1. tetragonal Cr2Pt9Ge (P4/mmm): r²SCAN site-projected magnetic moment of Cr 3.14 Bohr magnetons
2. Sc4Bi2N (I4/mmm): r²SCAN site-projected magnetic moment of N -0.04 Bohr magnetons
3. rhombohedral LiPtF6 (R-3): r²SCAN site-projected magnetic moment of Pt 0.37 Bohr magnetons, site-projected magnetic moment of F 0.08 Bohr magnetons
4. triclinic CsTl2NpI8 (P-1): r²SCAN+U site-projected magnetic moment of Np 3.17 Bohr magnetons
5. CsPuHCl6 (P1): r²SCAN+rVV10 site-projected magnetic moment of Pu 3.81 Bohr magnetons
6. Cs2Pd2RhS4 (Fmmm): r²SCAN+rVV10 site-projected magnetic moment of Pd 0.05 Bohr magnetons, site-projected magnetic moment of Rh 0.65 Bohr magnetons, site-projected magnetic moment of S 0.03 Bohr magnetons
7. Fe2Ni3 (R-3m): r²SCAN site-projected magnetic moment of Fe 2.91 Bohr magnetons
8. tetragonal Mn2CoPd (P4/mmm): r²SCAN site-projected magnetic moment of Mn 3.66 Bohr magnetons, site-projected magnetic moment of Co 1.58 Bohr magnetons, site-projected magnetic moment of Pd 0.35 Bohr magnetons
9. orthorhombic Cr5Fe (Cmmm): r²SCAN site-projected magnetic moment of Fe -0.41 Bohr magnetons
10. cubic Co2GeS4 (Fd-3m): r²SCAN site-projected magnetic moment of Co 0.94 Bohr magnetons, site-projected magnetic moment of Ge 0.04 Bohr magnetons, site-projected magnetic moment of S -0.03 Bohr magnetons
11. trigonal TlMgNpBr6 (P-31c): r²SCAN+rVV10 site-projected magnetic moment of Np 3.76 Bohr magnetons
12. hexagonal LaFeCo3B (P6/mmm): r²SCAN site-projected magnetic moment of Fe 2.94 Bohr magnetons, site-projected magnetic moment of Co 0.99 Bohr magnetons, site-projected magnetic moment of B -0.08 Bohr magnetons
13. monoclinic EuLu2Po4 (P2/m): r²SCAN+rVV10 site-projected magnetic moment of Eu 6.91 Bohr magnetons
14. tetragonal TiFe2Pt (P4/mmm): r²SCAN site-projected magnetic moment of Ti -0.93 Bohr magnetons, site-projected magnetic moment of Fe 2.60 Bohr magnetons, site-projected magnetic moment of Pt 0.09 Bohr magnetons
15. monoclinic CsK2WF6 (P21/c): r²SCAN+U site-projected magnetic moment of W 1.51 Bohr magnetons
16. rhombohedral Mn4PaSnS8 (R3m): r²SCAN site-projected magnetic moment of Pa -0.03 Bohr magnetons, site-projected magnetic moment of Sn -0.04 Bohr magnetons
17. orthorhombic MgNi14Cu (Amm2): r²SCAN site-projected magnetic moment of Mg -0.03 Bohr magnetons
18. monoclinic Na2InUBr8 (P2/m): r²SCAN+U site-projected magnetic moment of U 2.76 Bohr magnetons
19. Tl3CeAc2Se6 (C2/m): r²SCAN+rVV10 site-projected magnetic moment of Ce 1.02 Bohr magnetons
20. orthorhombic Ca4AlN (Cmcm): r²SCAN+rVV10 site-projected magnetic moment of Al -0.14 Bohr magnetons
21. tetragonal Cr2Ni9Cu (P4/mmm): r²SCAN site-projected magnetic moment of Cu 0.04 Bohr magnetons
22. Ba2MoF8 (C2/m): r²SCAN+U site-projected magnetic moment of Mo 1.08 Bohr magnetons
23. monoclinic CaMoF5 (P21/c): r²SCAN+U site-projected magnetic moment of Mo 1.69 Bohr magnetons
24. hexagonal Ba2IrO6 (P63mc): r²SCAN site-projected magnetic moment of Ir 0.36 Bohr magnetons